Relaxed structures from a DFT study of interstitial B at the Σ5 (310)[001] symmetric tilt grain boundary in CsCl-type NiAl; one B atom per 0.52 nm² of boundary, pulled along its normal at 0 K with the lateral lattice held, 112-site bicrystal 5.7 Å across at its narrowest with boundaries 13 Å apart

They can include metastable forms, forms that only their symmetry keeps from distorting, and reference structures, such as a clean host or a free molecule. Many lattices were held, and may come from another functional. Learned potentials proposed many of the starting structures, and made any amorphous part.

A periodic cell (56 Al, 2 B and 56 Ni atoms), relaxed in r2SCAN with the lattice held, which leaves a compressive stress of 2.0 GPa along z:
114
Lattice="5.7241 0 0 2.862 9.0506 0 0 0 26.1282" pbc="T T T"
Ni 2.792 0.856 0.001
Ni 5.782 0.856 0
Al 4.291 5.409 0
Al 7.152 5.467 0
B 4.289 8.197 0
Ni 2.891 7.263 1.202
Ni 5.689 7.262 1.203
Al 1.426 2.703 1.276
Al 4.288 2.685 1.271
Al 4.289 0.03 1.946
Al 1.427 0.062 2.042
Ni 2.864 4.585 1.98
Ni 5.716 4.585 1.982
Al 4.289 6.333 2.94
Al 7.151 6.335 2.927
Ni 2.865 1.813 3.005
Ni 5.712 1.812 3.005
Al 1.428 3.648 3.843
Al 4.29 3.649 3.846
Ni 2.849 8.155 3.785
Ni 5.73 8.156 3.786
Ni 2.857 5.444 4.738
Ni 5.723 5.444 4.738
Al 1.427 0.9 4.756
Al 4.289 0.898 4.752
Al 4.29 7.257 5.611
Al 7.152 7.254 5.614
Ni 2.858 2.713 5.659
Ni 5.722 2.713 5.66
Al 4.29 4.524 6.531
Al 7.153 4.523 6.534
Ni 5.721 9.049 6.532
Ni 8.582 9.049 6.533
Ni 2.86 6.334 7.405
Ni 5.721 6.334 7.404
Al 1.428 1.791 7.454
Al 4.29 1.794 7.451
Ni 2.861 3.604 8.327
Ni 5.719 3.604 8.326
Al 4.291 8.147 8.309
Al 7.153 8.149 8.313
Al 4.291 5.4 9.222
Al 7.153 5.399 9.219
Ni 2.869 0.892 9.28
Ni 5.712 0.892 9.279
Al 1.429 2.714 10.124
Al 4.291 2.713 10.138
Ni 2.853 7.235 10.06
Ni 5.73 7.236 10.061
Al 4.291 8.986 11.023
Ni 2.854 4.463 11.084
Ni 5.726 4.463 11.084
Al 7.154 9.018 11.119
Al 4.292 6.345 11.789
Al 7.154 6.363 11.794
Ni 2.828 1.786 11.863
Ni 5.754 1.786 11.863
B 1.431 0.851 13.065
Al 1.429 3.64 13.064
Al 4.292 3.582 13.064
Ni 2.927 8.193 13.065
Ni 5.661 8.192 13.065
Ni 2.828 1.786 14.266
Ni 5.755 1.786 14.267
Al 4.293 6.345 14.34
Al 7.155 6.363 14.335
Ni 2.856 4.463 15.044
Ni 5.728 4.463 15.046
Al 7.154 9.019 15.01
Al 4.292 8.987 15.106
Al 1.43 2.715 16.005
Al 4.292 2.714 15.991
Ni 2.854 7.236 16.069
Ni 5.731 7.236 16.068
Ni 2.871 0.893 16.849
Ni 5.714 0.893 16.85
Al 4.292 5.401 16.907
Al 7.154 5.4 16.91
Ni 2.863 3.604 17.802
Ni 5.72 3.604 17.803
Al 4.292 8.148 17.821
Al 7.154 8.15 17.816
Al 1.43 1.792 18.675
Al 4.292 1.795 18.678
Ni 2.862 6.335 18.724
Ni 5.722 6.335 18.725
Ni 2.861 0 19.597
Ni 5.722 -0.001 19.596
Al 4.291 4.525 19.598
Al 7.154 4.525 19.595
Ni 2.859 2.714 20.469
Ni 5.723 2.714 20.468
Al 4.291 7.258 20.518
Al 7.153 7.255 20.515
Al 1.429 0.901 21.373
Al 4.291 0.9 21.377
Ni 2.858 5.445 21.391
Ni 5.724 5.445 21.391
Al 1.429 3.649 22.286
Al 4.291 3.65 22.283
Ni 2.85 8.156 22.344
Ni 5.731 8.157 22.343
Ni 2.867 1.814 23.124
Ni 5.714 1.813 23.125
Al 4.291 6.334 23.189
Al 7.153 6.336 23.202
Al 1.428 0.063 24.087
Ni 2.865 4.586 24.149
Ni 5.717 4.586 24.147
Al 4.29 0.03 24.183
Al 1.427 2.704 24.853
Al 4.29 2.686 24.858
Ni 2.892 7.263 24.927
Ni 5.69 7.263 24.927

A periodic cell (56 Al, 2 B and 56 Ni atoms), relaxed in r2SCAN with the lattice held, which leaves a tensile stress of 5.0 GPa along z:
114
Lattice="5.7241 0 0 2.862 9.0506 0 0 0 26.9121" pbc="T T T"
Ni 2.794 0.752 -0.001
Ni 5.78 0.753 0
Al 4.29 5.329 -0.001
Al 7.151 5.391 -0.001
B 4.288 8.129 0
Ni 2.895 7.184 1.227
Ni 5.684 7.184 1.227
Al 1.427 2.619 1.308
Al 4.289 2.603 1.302
Ni 2.863 4.519 2.026
Ni 5.717 4.519 2.028
Al 7.151 9.008 2.023
Al 4.29 9.036 2.101
Al 4.29 6.28 3.029
Al 7.152 6.28 3.015
Ni 2.865 1.756 3.095
Ni 5.715 1.755 3.095
Al 1.429 3.604 3.946
Al 4.291 3.604 3.948
Ni 2.851 8.104 3.903
Ni 5.728 8.105 3.904
Al 1.429 0.865 4.896
Al 4.291 0.864 4.895
Ni 2.858 5.406 4.871
Ni 5.725 5.405 4.871
Ni 2.859 2.695 5.806
Ni 5.723 2.695 5.807
Al 4.292 7.228 5.785
Al 7.154 7.227 5.788
Al 1.431 4.519 6.728
Al 4.292 4.519 6.726
Ni 2.863 9.044 6.727
Ni 5.722 9.044 6.726
Ni 2.863 6.343 7.648
Ni 5.724 6.343 7.647
Al 1.431 1.81 7.669
Al 4.293 1.811 7.665
Ni 2.865 3.632 8.582
Ni 5.723 3.633 8.582
Al 4.294 8.173 8.558
Al 7.156 8.174 8.558
Ni 5.719 0.934 9.55
Al 4.294 5.434 9.508
Al 7.156 5.434 9.506
Ni 2.872 0.934 9.551
Al 1.433 2.758 10.425
Al 4.295 2.758 10.439
Ni 2.858 7.282 10.358
Ni 5.733 7.283 10.36
Al 1.433 0.003 11.354
Al 4.296 0.031 11.431
Ni 2.86 4.52 11.428
Ni 5.73 4.52 11.426
Al 4.296 6.42 12.146
Ni 2.829 1.854 12.228
Ni 5.763 1.855 12.228
Al 7.159 6.436 12.152
B 1.436 0.911 13.456
Al 4.297 3.649 13.456
Al 1.434 3.711 13.455
Ni 2.93 8.288 13.457
Ni 5.668 8.288 13.454
Ni 2.829 1.856 14.683
Ni 5.764 1.856 14.683
Al 4.297 6.421 14.765
Al 7.159 6.437 14.759
Al 4.297 0.032 15.48
Ni 2.86 4.521 15.483
Ni 5.731 4.522 15.484
Al 1.434 0.004 15.557
Al 1.433 2.76 16.486
Al 4.296 2.76 16.472
Ni 2.858 7.284 16.552
Ni 5.733 7.285 16.552
Ni 2.872 0.936 17.36
Ni 5.719 0.935 17.361
Al 4.295 5.436 17.403
Al 7.157 5.436 17.405
Ni 2.865 3.634 18.328
Ni 5.723 3.635 18.329
Al 4.295 8.175 18.353
Al 7.157 8.176 18.352
Al 1.432 1.812 19.242
Al 4.294 1.813 19.245
Ni 2.864 6.345 19.263
Ni 5.724 6.345 19.264
Al 1.432 4.521 20.183
Al 4.293 4.521 20.185
Ni 2.864 9.046 20.183
Ni 5.723 9.046 20.184
Ni 2.86 2.697 21.105
Ni 5.724 2.697 21.104
Al 4.292 7.23 21.126
Al 7.155 7.229 21.123
Al 1.429 0.867 22.015
Al 4.292 0.866 22.015
Ni 2.859 5.408 22.04
Ni 5.725 5.407 22.039
Al 1.429 3.606 22.965
Al 4.291 3.606 22.963
Ni 2.852 8.106 23.008
Ni 5.729 8.107 23.007
Ni 2.866 1.758 23.816
Ni 5.715 1.757 23.816
Al 4.291 6.282 23.882
Al 7.153 6.282 23.895
Al 4.29 9.038 24.81
Ni 2.864 4.52 24.884
Ni 5.717 4.52 24.883
Al 7.151 9.01 24.888
Al 1.427 2.621 25.603
Al 4.29 2.604 25.609
Ni 2.895 7.186 25.684
Ni 5.685 7.185 25.684

A periodic cell (56 Al, 2 B and 56 Ni atoms), relaxed in r2SCAN with the lattice held, which leaves a tensile stress of 10.6 GPa along z:
114
Lattice="5.7241 0 0 2.862 9.0506 0 0 0 27.6959" pbc="T T T"
Ni 2.792 0.652 -0.002
Ni 5.781 0.653 -0.001
Al 4.289 5.247 -0.002
Al 7.151 5.315 -0.002
B 4.288 8.058 -0.002
Ni 2.902 7.103 1.248
Ni 5.679 7.102 1.249
Al 1.427 2.538 1.342
Al 4.289 2.522 1.335
Ni 2.863 4.456 2.071
Ni 5.718 4.456 2.073
Al 7.152 8.933 2.101
Al 4.29 8.96 2.162
Al 4.291 6.233 3.116
Al 7.153 6.233 3.104
Ni 2.865 1.701 3.187
Ni 5.716 1.7 3.187
Al 1.43 3.564 4.047
Al 4.291 3.563 4.048
Ni 2.854 8.059 4.032
Ni 5.727 8.059 4.033
Al 1.43 0.837 5.037
Al 4.292 0.836 5.04
Ni 2.859 5.374 5.004
Ni 5.726 5.373 5.004
Ni 2.86 2.687 5.952
Ni 5.724 2.686 5.952
Al 4.292 7.207 5.963
Al 7.155 7.206 5.966
Al 1.431 4.522 6.924
Al 4.293 4.521 6.922
Ni 2.865 9.047 6.923
Ni 5.721 9.046 6.922
Al 1.432 1.836 7.883
Al 4.294 1.836 7.879
Ni 2.864 6.356 7.894
Ni 5.725 6.356 7.894
Ni 2.865 3.668 8.841
Ni 5.723 3.669 8.843
Al 4.295 8.206 8.808
Al 7.156 8.207 8.805
Ni 2.87 0.984 9.813
Ni 5.721 0.984 9.812
Al 4.294 5.479 9.799
Al 7.157 5.479 9.797
Al 1.433 2.81 10.729
Al 4.295 2.81 10.742
Ni 2.859 7.342 10.657
Ni 5.732 7.343 10.658
Al 1.433 0.082 11.683
Al 4.296 0.109 11.743
Ni 2.861 4.586 11.775
Ni 5.73 4.587 11.772
Al 4.297 6.505 12.502
Al 7.159 6.521 12.51
Ni 2.822 1.939 12.596
Ni 5.769 1.94 12.596
B 1.435 0.983 13.846
Al 4.296 3.726 13.846
Al 1.434 3.794 13.846
Ni 2.932 8.388 13.847
Ni 5.666 8.389 13.846
Ni 2.822 1.938 15.096
Ni 5.768 1.939 15.096
Al 4.296 6.504 15.19
Al 7.158 6.52 15.182
Al 4.296 0.108 15.949
Ni 2.861 4.585 15.917
Ni 5.73 4.587 15.922
Al 1.433 0.082 16.009
Al 1.433 2.809 16.963
Al 4.294 2.809 16.951
Ni 2.859 7.341 17.034
Ni 5.732 7.341 17.033
Ni 2.87 0.983 17.879
Ni 5.72 0.982 17.88
Al 4.294 5.478 17.893
Al 7.156 5.478 17.895
Ni 5.722 3.669 18.85
Ni 2.865 3.668 18.851
Al 4.294 8.205 18.883
Al 7.156 8.206 18.886
Al 1.431 1.835 19.809
Al 4.293 1.835 19.813
Ni 2.863 6.355 19.798
Ni 5.724 6.355 19.799
Al 1.431 4.521 20.769
Al 4.293 4.52 20.77
Ni 2.865 9.045 20.768
Ni 5.721 9.045 20.769
Ni 2.86 2.686 21.74
Ni 5.723 2.685 21.74
Al 4.292 7.206 21.73
Al 7.154 7.205 21.726
Al 1.429 0.836 22.654
Al 4.291 0.835 22.651
Ni 2.858 5.373 22.689
Ni 5.725 5.372 22.689
Al 1.429 3.562 23.645
Al 4.291 3.562 23.644
Ni 2.854 8.058 23.66
Ni 5.727 8.058 23.659
Ni 2.864 1.699 24.504
Ni 5.715 1.698 24.505
Al 4.291 6.232 24.576
Al 7.153 6.232 24.589
Al 4.29 8.959 25.53
Ni 2.862 4.455 25.621
Ni 5.717 4.455 25.619
Al 7.151 8.932 25.591
Al 1.427 2.537 26.349
Al 4.289 2.521 26.357
Ni 2.902 7.102 26.444
Ni 5.679 7.102 26.443

A periodic cell (56 Al, 2 B and 56 Ni atoms), relaxed in r2SCAN with the lattice held, which leaves a tensile stress of 15.2 GPa along z:
114
Lattice="5.7241 0 0 2.862 9.0506 0 0 0 28.4797" pbc="T T T"
Ni 5.79 0.574 -0.002
Ni 2.907 7.035 1.271
Ni 5.675 7.033 1.271
Al 4.291 2.449 1.371
Al 1.429 2.465 1.379
Ni 2.864 4.399 2.115
Ni 5.72 4.398 2.115
Al 4.291 8.892 2.224
Al 7.152 8.865 2.182
Al 4.292 6.187 3.199
Al 7.153 6.188 3.189
Ni 2.865 1.645 3.281
Ni 5.718 1.646 3.28
Al 1.43 3.524 4.145
Al 4.292 3.524 4.146
Ni 2.859 8.014 4.163
Ni 5.724 8.015 4.166
Ni 2.859 5.345 5.133
Ni 5.726 5.345 5.135
Al 1.43 0.811 5.18
Al 4.293 0.809 5.183
Ni 2.861 2.679 6.098
Ni 5.723 2.679 6.095
Al 4.293 7.185 6.141
Al 7.155 7.186 6.144
Al 1.431 4.521 7.117
Al 4.294 4.52 7.116
Ni 2.865 9.046 7.117
Ni 5.722 9.045 7.114
Al 1.432 1.855 8.092
Al 4.294 1.855 8.088
Ni 2.864 6.362 8.136
Ni 5.726 6.363 8.135
Al 7.156 8.232 9.05
Ni 2.865 3.695 9.097
Ni 5.723 3.696 9.102
Al 4.295 8.231 9.053
Ni 2.867 1.027 10.069
Ni 5.725 1.027 10.067
Al 4.294 5.517 10.087
Al 7.157 5.517 10.086
Al 1.434 2.854 11.034
Al 4.294 2.854 11.044
Ni 2.861 7.396 10.952
Ni 5.731 7.395 10.953
Al 1.434 0.15 12.01
Al 4.297 0.176 12.052
Ni 2.862 4.642 12.122
Ni 5.729 4.645 12.111
Al 4.296 6.577 12.855
Al 7.158 6.593 12.862
Ni 2.818 2.007 12.963
Ni 5.773 2.009 12.962
B 1.435 1.053 14.237
Al 4.296 3.792 14.237
Al 1.434 3.858 14.237
Ni 2.937 8.471 14.236
Ni 5.658 8.47 14.237
Ni 2.817 2.008 15.511
Ni 5.772 2.01 15.511
Al 4.295 6.578 15.619
Al 7.157 6.593 15.611
Al 4.295 0.178 16.421
Ni 2.861 4.644 16.356
Ni 5.728 4.644 16.357
Al 1.433 0.151 16.463
Al 1.432 2.855 17.439
Al 4.294 2.855 17.43
Ni 2.859 7.397 17.52
Ni 5.73 7.397 17.521
Ni 2.865 1.027 18.405
Ni 5.723 1.028 18.405
Al 4.293 5.518 18.386
Al 7.156 5.519 18.387
Ni 2.864 3.698 19.374
Ni 5.722 3.699 19.374
Al 4.293 8.232 19.42
Al 7.156 8.233 19.423
Ni 2.863 6.365 20.337
Ni 5.724 6.364 20.337
Al 1.431 1.857 20.381
Al 4.293 1.857 20.384
Al 1.43 4.523 21.356
Al 4.292 4.523 21.358
Ni 2.864 9.047 21.355
Ni 5.721 9.048 21.357
Al 4.292 7.188 22.333
Al 7.154 7.188 22.329
Ni 2.86 2.681 22.375
Ni 5.722 2.68 22.376
Al 1.429 0.813 23.293
Al 4.292 0.811 23.29
Ni 2.858 5.347 23.34
Ni 5.725 5.347 23.34
Al 1.429 3.526 24.327
Al 4.291 3.526 24.326
Ni 2.857 8.017 24.31
Ni 5.724 8.017 24.309
Ni 2.864 1.647 25.194
Ni 5.716 1.648 25.192
Al 4.291 6.189 25.274
Al 7.153 6.189 25.284
Al 4.29 8.893 26.25
Al 7.152 8.866 26.292
Ni 2.863 4.399 26.356
Ni 5.718 4.398 26.353
Al 4.29 2.45 27.103
Al 1.427 2.466 27.095
Ni 2.906 7.035 27.203
Ni 5.675 7.034 27.202
Ni 2.786 0.573 28.476
Al 4.29 5.184 28.475
Al 7.152 5.251 28.477
B 4.289 7.99 28.477

A periodic cell (56 Al, 2 B and 56 Ni atoms), relaxed in r2SCAN with the lattice held, which leaves a tensile stress of 18.9 GPa along z:
114
Lattice="5.7241 0 0 2.862 9.0506 0 0 0 29.2636" pbc="T T T"
Ni 2.917 6.979 1.295
Ni 5.674 6.978 1.295
Al 1.433 2.405 1.416
Al 4.295 2.388 1.41
Ni 2.868 4.35 2.159
Ni 5.724 4.349 2.159
Al 4.295 8.835 2.284
Al 7.157 8.807 2.262
Al 4.296 6.149 3.28
Al 7.157 6.149 3.273
Ni 2.868 1.598 3.375
Ni 5.724 1.598 3.374
Al 1.433 3.493 4.248
Al 4.296 3.492 4.248
Ni 2.864 7.98 4.296
Ni 5.726 7.98 4.297
Al 1.433 0.793 5.325
Al 4.296 0.792 5.326
Ni 2.862 5.328 5.265
Ni 5.729 5.328 5.267
Ni 2.864 2.679 6.249
Ni 5.726 2.679 6.25
Al 4.296 7.174 6.318
Al 7.158 7.176 6.32
Al 1.434 4.524 7.31
Al 4.295 4.525 7.308
Ni 2.867 9.049 7.309
Ni 5.725 9.049 7.308
Al 1.434 1.874 8.301
Al 4.296 1.873 8.298
Ni 2.865 6.369 8.37
Ni 5.728 6.369 8.368
Al 4.296 8.255 9.294
Al 7.157 8.256 9.292
Ni 2.866 3.721 9.353
Ni 5.725 3.721 9.353
Ni 2.865 1.069 10.323
Ni 5.727 1.069 10.322
Al 4.296 5.556 10.371
Al 7.158 5.556 10.371
Ni 2.861 7.451 11.243
Ni 5.73 7.451 11.244
Al 1.433 2.899 11.338
Al 4.295 2.899 11.345
Al 1.433 0.213 12.334
Al 4.296 0.241 12.357
Ni 2.86 4.697 12.462
Ni 5.728 4.698 12.46
Al 4.295 6.643 13.201
Al 7.158 6.659 13.208
Ni 2.812 2.069 13.323
Ni 5.778 2.07 13.323
B 1.435 1.121 14.625
Al 4.297 3.845 14.625
Al 1.434 3.908 14.625
Ni 2.948 8.537 14.626
Ni 5.646 8.535 14.622
Ni 2.813 2.069 15.926
Ni 5.779 2.069 15.927
Al 4.296 6.643 16.048
Al 7.158 6.659 16.042
Ni 2.861 4.698 16.79
Ni 5.729 4.699 16.792
Al 1.434 0.213 16.916
Al 4.296 0.241 16.893
Al 1.433 2.899 17.912
Al 4.295 2.898 17.905
Ni 5.73 7.45 18.006
Ni 2.862 7.45 18.006
Ni 2.865 1.068 18.928
Ni 5.727 1.068 18.928
Al 4.295 5.555 18.879
Al 7.158 5.555 18.88
Ni 2.866 3.719 19.898
Ni 5.724 3.72 19.898
Al 4.295 8.254 19.956
Al 7.158 8.255 19.957
Al 1.433 1.873 20.95
Ni 2.865 6.368 20.881
Ni 5.727 6.368 20.881
Al 4.295 1.872 20.952
Al 1.433 4.523 21.94
Al 4.295 4.523 21.942
Ni 2.866 9.048 21.939
Ni 5.724 9.048 21.94
Al 4.295 7.173 22.932
Al 7.157 7.174 22.93
Ni 2.863 2.678 23.001
Ni 5.725 2.678 23.001
Al 1.433 0.792 23.925
Al 4.295 0.79 23.924
Ni 2.862 5.326 23.985
Ni 5.728 5.326 23.985
Al 1.433 3.491 25.003
Al 4.295 3.491 25.003
Ni 2.863 7.978 24.955
Ni 5.725 7.978 24.954
Ni 2.867 1.596 25.876
Ni 5.723 1.596 25.875
Al 4.295 6.147 25.97
Al 7.157 6.148 25.977
Al 4.295 8.834 26.966
Al 7.157 8.806 26.989
Ni 2.868 4.349 27.094
Ni 5.724 4.349 27.092
Al 1.433 2.404 27.833
Al 4.295 2.388 27.84
Ni 2.916 6.978 27.955
Ni 5.674 6.978 27.955
Ni 2.78 0.511 29.254
Ni 5.806 0.512 29.258
Al 4.294 5.139 29.257
Al 7.156 5.202 29.257
B 4.294 7.927 29.257

A periodic cell (56 Al, 2 B and 56 Ni atoms), relaxed in r2SCAN with the lattice held, which leaves a tensile stress of 21.6 GPa along z:
114
Lattice="5.7241 0 0 2.862 9.0506 0 0 0 30.0475" pbc="T T T"
Ni 5.819 0.455 -0.002
Ni 2.92 6.923 1.319
Ni 5.667 6.922 1.321
Al 1.431 2.337 1.46
Al 4.293 2.321 1.457
Ni 2.865 4.296 2.194
Ni 5.721 4.296 2.196
Al 7.156 8.742 2.354
Al 4.293 8.772 2.353
Al 4.293 6.104 3.36
Al 7.156 6.101 3.359
Ni 2.864 1.54 3.472
Ni 5.725 1.54 3.472
Al 1.432 3.454 4.353
Al 4.294 3.453 4.352
Ni 2.864 7.936 4.447
Ni 5.722 7.935 4.441
Ni 2.862 5.305 5.403
Ni 5.726 5.305 5.404
Al 1.433 0.772 5.476
Al 4.294 0.77 5.472
Ni 2.865 2.676 6.409
Ni 5.724 2.677 6.411
Al 4.295 7.16 6.501
Al 7.156 7.16 6.5
Al 1.433 4.521 7.504
Al 4.295 4.523 7.504
Ni 2.864 9.046 7.503
Ni 5.726 9.048 7.507
Al 1.433 1.884 8.508
Al 4.296 1.883 8.509
Ni 2.864 6.368 8.599
Ni 5.729 6.368 8.596
Al 4.295 8.273 9.534
Al 7.158 8.274 9.537
Ni 2.866 3.739 9.603
Ni 5.726 3.74 9.604
Ni 2.864 1.11 10.564
Ni 5.729 1.111 10.571
Al 4.296 5.59 10.655
Al 7.158 5.592 10.656
Ni 2.863 7.505 11.536
Ni 5.727 7.505 11.537
Al 1.434 2.942 11.648
Al 4.295 2.945 11.649
Al 1.434 0.274 12.656
Al 4.295 0.304 12.655
Ni 2.862 4.749 12.817
Ni 5.729 4.75 12.813
Al 4.295 6.708 13.548
Al 7.157 6.724 13.551
Ni 2.807 2.123 13.689
Ni 5.783 2.123 13.687
B 1.434 1.185 15.016
Al 1.433 3.95 15.016
Al 4.295 3.888 15.016
Ni 2.961 8.593 15.016
Ni 5.631 8.592 15.015
Ni 2.806 2.123 16.344
Ni 5.783 2.124 16.343
Al 4.294 6.709 16.484
Al 7.156 6.725 16.481
Ni 2.861 4.75 17.216
Ni 5.728 4.751 17.222
Al 1.432 0.275 17.376
Al 4.294 0.305 17.377
Al 1.432 2.943 18.384
Al 4.293 2.945 18.383
Ni 2.861 7.507 18.495
Ni 5.725 7.507 18.495
Al 4.293 5.592 19.376
Al 7.156 5.593 19.376
Ni 2.861 1.111 19.465
Ni 5.727 1.111 19.469
Ni 2.863 3.74 20.429
Ni 5.723 3.742 20.424
Al 4.293 8.274 20.499
Al 7.155 8.276 20.495
Ni 2.861 6.37 21.434
Ni 5.726 6.369 21.433
Al 1.431 1.885 21.524
Al 4.293 1.885 21.524
Al 1.43 4.523 22.527
Al 4.292 4.524 22.528
Ni 2.862 9.049 22.527
Ni 5.723 9.049 22.53
Al 4.292 7.162 23.531
Al 7.154 7.162 23.532
Ni 2.861 2.679 23.619
Ni 5.721 2.678 23.621
Al 1.43 0.773 24.557
Al 4.292 0.772 24.56
Ni 2.86 5.307 24.626
Ni 5.724 5.306 24.628
Ni 2.861 7.936 25.593
Ni 5.72 7.937 25.587
Al 1.429 3.456 25.679
Al 4.291 3.454 25.679
Ni 2.862 1.541 26.56
Ni 5.722 1.541 26.56
Al 4.292 6.104 26.671
Al 7.153 6.102 26.672
Al 7.153 8.743 27.679
Al 4.291 8.772 27.679
Ni 2.863 4.298 27.84
Ni 5.72 4.298 27.838
Al 1.43 2.338 28.571
Al 4.292 2.322 28.575
Ni 2.919 6.923 28.711
Ni 5.666 6.923 28.713
Ni 2.764 0.454 30.033
Al 4.292 5.096 30.04
Al 7.154 5.158 30.039
B 4.292 7.862 30.04

A periodic cell (56 Al, 2 B and 56 Ni atoms), relaxed in r2SCAN with the lattice held, which leaves a tensile stress of 23.5 GPa along z:
114
Lattice="5.7241 0 0 2.862 9.0506 0 0 0 30.8313" pbc="T T T"
Ni 5.833 0.401 0.004
Ni 2.923 6.865 1.346
Ni 5.656 6.863 1.349
Al 4.291 2.249 1.508
Al 1.429 2.266 1.51
Ni 2.862 4.239 2.228
Ni 5.72 4.238 2.235
Al 4.29 8.704 2.429
Al 7.154 8.671 2.456
Al 4.29 6.056 3.443
Al 7.154 6.046 3.451
Ni 2.859 1.48 3.564
Ni 5.724 1.481 3.566
Al 1.43 3.413 4.471
Al 4.291 3.412 4.465
Ni 2.862 7.89 4.606
Ni 5.72 7.889 4.598
Al 1.431 0.754 5.625
Al 4.292 0.752 5.619
Ni 2.862 5.283 5.555
Ni 5.723 5.282 5.55
Ni 2.864 2.672 6.591
Ni 5.722 2.673 6.586
Al 4.295 7.152 6.685
Al 7.155 7.152 6.681
Ni 2.866 0 7.701
Al 1.432 4.524 7.698
Al 4.296 4.526 7.7
Ni 2.864 9.049 7.699
Al 1.434 1.897 8.714
Al 4.297 1.897 8.718
Ni 2.864 6.376 8.81
Ni 5.73 6.377 8.813
Ni 2.866 3.766 9.842
Ni 5.729 3.768 9.845
Al 4.297 8.295 9.774
Al 7.16 8.297 9.781
Ni 2.867 1.159 10.797
Ni 5.733 1.16 10.798
Al 4.298 5.634 10.928
Al 7.161 5.635 10.934
Ni 2.87 7.567 11.831
Ni 5.729 7.568 11.831
Al 4.3 3.002 11.947
Al 1.438 2.992 11.955
Al 4.302 0.375 12.945
Al 1.439 0.343 12.968
Ni 2.867 4.805 13.176
Ni 5.734 4.804 13.175
Al 4.3 6.78 13.887
Al 7.161 6.796 13.889
Ni 2.805 2.183 14.053
Ni 5.796 2.182 14.052
B 1.438 1.251 15.404
Al 4.299 3.928 15.408
Al 1.437 3.997 15.406
Ni 5.614 8.646 15.418
Ni 2.98 8.653 15.362
Ni 2.801 2.18 16.759
Ni 5.794 2.184 16.759
Al 4.297 6.783 16.92
Al 7.159 6.8 16.919
Ni 2.864 4.808 17.63
Ni 5.73 4.809 17.645
Al 1.434 0.345 17.845
Al 4.295 0.379 17.877
Al 1.436 2.994 18.856
Al 4.295 3.004 18.864
Ni 2.867 7.569 18.975
Ni 5.726 7.568 18.976
Al 4.296 5.636 19.884
Al 7.158 5.637 19.878
Ni 2.864 1.162 20.018
Ni 5.731 1.162 20.022
Ni 2.864 3.767 20.971
Ni 5.727 3.768 20.963
Al 4.295 8.295 21.039
Al 7.157 8.297 21.031
Ni 2.862 6.377 22.002
Ni 5.728 6.375 22.003
Al 1.432 1.897 22.102
Al 4.295 1.897 22.098
Al 1.431 4.523 23.116
Al 4.294 4.525 23.113
Ni 5.725 9.049 23.117
Ni 8.585 9.05 23.114
Al 4.291 7.151 24.129
Al 7.154 7.151 24.133
Ni 2.862 2.673 24.226
Ni 5.72 2.671 24.231
Al 1.429 0.753 25.191
Al 4.291 0.752 25.198
Ni 2.86 5.282 25.26
Ni 5.722 5.281 25.259
Ni 2.86 7.886 26.215
Ni 5.717 7.888 26.21
Al 1.428 3.414 26.346
Al 4.29 3.413 26.352
Ni 5.722 1.48 27.25
Ni 2.857 1.481 27.253
Al 7.151 6.045 27.366
Al 4.29 6.055 27.374
Al 4.289 8.705 28.386
Al 7.151 8.671 28.358
Ni 2.859 4.241 28.595
Ni 5.717 4.244 28.6
Al 1.426 2.267 29.309
Al 4.29 2.25 29.31
Ni 2.924 6.866 29.471
Ni 5.655 6.867 29.474
Ni 2.744 0.396 30.825
Al 4.289 5.051 30.826
Al 7.151 5.12 30.824
B 4.288 7.797 30.826
